β-Si3N4(0001) surface with 6.0 NH2/nm² and 6.0 NH/nm², reaction N-SiH2(NEt2)* + H → N-SiH2* + HNEt2 (ligand's removal by a hydrogen atom; following N-H* + SiH2(NEt2)2 → N-SiH2(NEt2)* + HNEt2; the grafted Si is bonded to one NH of the surface), 1.50 nm² cell; r2SCAN+rVV10 (remark: the saddle covers only part of the step); d(H–N) at the TS (bond formed) 1.29 Å; R(Si-N) in the transition-state geometry, bond broken 1.81 Å; lower limit of the transition-state imaginary frequency 1219 cm⁻¹
NH2-functionalized α-cristobalite SiO2(101) with 4.9 groups/nm², reaction N-H* + Hf(NEtMe)4 → N-Hf(NEtMe)3* + HNEtMe (first ligand exchange), 1.63 nm² cell; r2SCAN+rVV10 (remark: the surface is metastable, as it has a lower form); d(H–N) at the TS (bond formed) 1.33 Å; d(Hf–N) at the TS (bond formed) 2.44 Å; R(N-H) in the transition-state geometry, bond broken 1.29 Å; R(Hf-N) in the transition-state geometry, bond broken 2.22 Å; lower limit of the transition-state imaginary frequency 1041 cm⁻¹
bare TiN(100), reaction H2 → H* + H* (with one H going to the surface's N), 1.16 nm² cell; r2SCAN+rVV10; d_TS(H–N) of the bond formed in the reaction 1.24 Å; interatomic H–H distance at the TS for a bond that breaks 1.15 Å; lower limit of the transition-state imaginary frequency 1107 cm⁻¹